Computed values

Task: estimate the HSE result for the C_As–As_Ga center in ZB GaAs (minimum-energy configuration at every charge state).
Answer: defect level E(+1/0) − Ev, hydrostatic strain with ΔV/V₀ = -1.5% 0.737 eV, defect level E(+1/0) − Ev, hydrostatic strain with ΔV/V₀ = +1.5% 0.688 eV, (+1/0) transition level above the valence band maximum under -2% biaxial (001) in-plane strain, for the lowest-energy orientation 0.659 eV, (+1/0) transition level above the valence band maximum under +2% biaxial (001) in-plane strain, for the lowest-energy orientation 0.527 eV, (+1/0) charge transition level above the VBM at -1% strain under uniaxial stress along [110], most favorable defect orientation 0.658 eV and (+1/0) charge transition level above the VBM at +1% strain under uniaxial stress along [110], most favorable defect orientation 0.667 eV

Q: What does HSE give for the N_O–Ba_Hf center in monoclinic HfO₂ (P2₁/c) (minimum-energy configuration at every charge state) (remark: the supercell may bias an open shell's anisotropy; not checked against measurements)?
A: The defect level E(+3/+2) − Ev, hydrostatic strain with ΔV/V₀ = -1.5% is 1.241 eV, the defect level E(+3/+2) − Ev, hydrostatic strain with ΔV/V₀ = +1.5% is 1.329 eV, the thermodynamic transition level ε(+3/+2) relative to the valence band maximum under -2% biaxial strain in the (001) plane is 1.311 eV, the thermodynamic transition level ε(+3/+2) relative to the valence band maximum under +2% biaxial strain in the (001) plane is 1.296 eV, the thermodynamic transition level ε(+3/+2) relative to the valence band maximum, uniaxial stress along [100] giving -1% strain is 1.311 eV and the thermodynamic transition level ε(+3/+2) relative to the valence band maximum, uniaxial stress along [100] giving +1% strain is 1.251 eV.

Q: What does HSE give for the Ta_Hf–Al_Zr center in ZrHfO₄ (Pc) (alloy with ordered site occupancies, energetically preferred defect structure taken separately for each charge) (remark: the supercell may bias an open shell's anisotropy; its two charges lie on unlike sites or axes; not checked against measurements)?
A: The defect level E(-1/-2) − Ev, hydrostatic strain with ΔV/V₀ = -1.5% is 5.337 eV, the defect level E(-1/-2) − Ev, hydrostatic strain with ΔV/V₀ = +1.5% is 5.090 eV, the thermodynamic transition level ε(-1/-2) relative to the valence band maximum under -2% biaxial strain in the (001) plane is 5.467 eV, the thermodynamic transition level ε(-1/-2) relative to the valence band maximum, uniaxial stress along [100] giving -1% strain is 5.252 eV and the thermodynamic transition level ε(-1/-2) relative to the valence band maximum, uniaxial stress along [100] giving +1% strain is 5.166 eV.

Q: What does HSE give for Sc on Sn's site in rutile SnO2 (P42/mnm) (in its lowest form at each charge) (remark: the supercell may bias an open shell's anisotropy; not checked against measurements)?
A: The defect level E(0/-1) − Ev, hydrostatic strain with ΔV/V₀ = -1.5% is 0.566 eV, the defect level E(0/-1) − Ev, hydrostatic strain with ΔV/V₀ = +1.5% is 0.594 eV, the thermodynamic transition level ε(0/-1) relative to the valence band maximum under -2% biaxial strain in the (001) plane is 0.569 eV, the thermodynamic transition level ε(0/-1) relative to the valence band maximum under +2% biaxial strain in the (001) plane is 0.605 eV, the thermodynamic transition level ε(0/-1) relative to the valence band maximum, uniaxial stress along [100] giving -1% strain is 0.581 eV and the thermodynamic transition level ε(0/-1) relative to the valence band maximum, uniaxial stress along [100] giving +1% strain is 0.584 eV.

Task: estimate the HSE result for Be on Ga's site next to Be on Ga's site in wurtzite GaN (P63mc) (in its lowest form at each charge) (remark: the pair may not be bound; not checked against measurements).
Answer: defect level E(-1/-2) − Ev, hydrostatic strain with ΔV/V₀ = -1.5% 1.185 eV, defect level E(-1/-2) − Ev, hydrostatic strain with ΔV/V₀ = +1.5% 1.282 eV, thermodynamic transition level ε(-1/-2) relative to the valence band maximum under -2% biaxial strain in the (001) plane 1.164 eV, thermodynamic transition level ε(-1/-2) relative to the valence band maximum under +2% biaxial strain in the (001) plane 1.120 eV, (-1/-2) charge transition level above the VBM at -1% strain under uniaxial stress along [100], most favorable defect orientation 1.189 eV and (-1/-2) charge transition level above the VBM at +1% strain under uniaxial stress along [100], most favorable defect orientation 1.202 eV

Q: What does HSE give for the N_C–As_Si center in 4H-SiC (P6₃mc) (minimum-energy configuration at every charge state) (remark: the pair may not be bound; a charge isn't stable at this strain; not checked against measurements)?
A: The defect level E(+2/+1) − Ev, hydrostatic strain with ΔV/V₀ = -1.5% is 1.856 eV and the thermodynamic transition level ε(+2/+1) relative to the valence band maximum under -2% biaxial strain in the (001) plane is 1.928 eV.

Q: What does HSE give for the Fᵢ–Ga_Zr center in m-ZrO₂ (minimum-energy configuration at every charge state) (remark: not checked against measurements)?
A: The defect level E(0/-2) − Ev, hydrostatic strain with ΔV/V₀ = -1.5% is 2.052 eV, the defect level E(0/-2) − Ev, hydrostatic strain with ΔV/V₀ = +1.5% is 2.157 eV, the thermodynamic transition level ε(0/-2) relative to the valence band maximum under -2% biaxial strain in the (001) plane is 2.235 eV, the thermodynamic transition level ε(0/-2) relative to the valence band maximum under +2% biaxial strain in the (001) plane is 2.049 eV, the thermodynamic transition level ε(0/-2) relative to the valence band maximum, uniaxial stress along [100] giving -1% strain is 2.070 eV and the thermodynamic transition level ε(0/-2) relative to the valence band maximum, uniaxial stress along [100] giving +1% strain is 2.138 eV.

Q: What does HSE give for the N_O–Hf_Ga center in β-Ga₂O₃ (C2/m) (minimum-energy configuration at every charge state) (remark: the pair may not be bound; the supercell may bias an open shell's anisotropy; not checked against measurements)?
A: The defect level E(+2/+1) − Ev, hydrostatic strain with ΔV/V₀ = -1.5% is 1.345 eV, the defect level E(+2/+1) − Ev, hydrostatic strain with ΔV/V₀ = +1.5% is 1.369 eV, the thermodynamic transition level ε(+2/+1) relative to the valence band maximum under -2% biaxial strain in the (001) plane is 1.072 eV, the thermodynamic transition level ε(+2/+1) relative to the valence band maximum under +2% biaxial strain in the (001) plane is 1.505 eV, the thermodynamic transition level ε(+2/+1) relative to the valence band maximum, uniaxial stress along [100] giving -1% strain is 1.278 eV and the thermodynamic transition level ε(+2/+1) relative to the valence band maximum, uniaxial stress along [100] giving +1% strain is 1.431 eV.

Q: What does HSE give for the Y_Hf–B_Si center in HfSiO₄ (I4₁/amd) (minimum-energy configuration at every charge state) (remark: the supercell may bias an open shell's anisotropy; not checked against measurements)?
A: The defect level E(0/-1) − Ev, hydrostatic strain with ΔV/V₀ = -1.5% is 1.492 eV, the thermodynamic transition level ε(0/-1) relative to the valence band maximum under -2% biaxial strain in the (001) plane is 1.508 eV and the (0/-1) charge transition level above the VBM at -1% strain under uniaxial stress along [100], most favorable defect orientation is 1.563 eV.

Task: estimate the HSE result for Ag on Zn's site next to a vacancy of Zn in wurtzite ZnO (P63mc) (in its lowest form at each charge) (remark: not checked against measurements).
Answer: defect level E(0/-1) − Ev, hydrostatic strain with ΔV/V₀ = -1.5% 0.696 eV, defect level E(0/-1) − Ev, hydrostatic strain with ΔV/V₀ = +1.5% 0.743 eV, thermodynamic transition level ε(0/-1) relative to the valence band maximum under -2% biaxial strain in the (001) plane 0.667 eV, thermodynamic transition level ε(0/-1) relative to the valence band maximum under +2% biaxial strain in the (001) plane 0.756 eV, (0/-1) charge transition level above the VBM at -1% strain under uniaxial stress along [100], most favorable defect orientation 0.695 eV and (0/-1) charge transition level above the VBM at +1% strain under uniaxial stress along [100], most favorable defect orientation 0.708 eV